Computed values

Task: estimate the HSE06 result for a neutral N vacancy in Al4NP2As (Pmm2) (32-atom cell, from the pure elements) (remark: doubtful: it includes the strain energy of another functional's geometry).
Answer: defect formation enthalpy ΔHf 3.37 eV

Task: estimate the rVV10 result for a neutral vacant Br site in TaCl3Br (Immm) (30-atom simulation cell, with respect to the elemental phases).
Answer: defect formation enthalpy ΔHf 3.79 eV

Task: estimate the PET-OMAD-S (machine-learned potential) result for a neutral vacant Sn site (next to 2 Ca, 2 Mg and 8 Sn) in Sn6MgCa (P4/mmm) (32-atom simulation cell, with respect to the elemental phases).
Answer: defect formation enthalpy ΔHf 0.64 eV

Task: estimate the mBEEF result for a neutral vacant K site (site 1 of 2) in PbTa2K3O9 (P-3m1) (30-atom simulation cell, with respect to the elemental phases) (remark: doubtful: it includes the strain energy of another functional's geometry).
Answer: defect formation enthalpy ΔHf 5.04 eV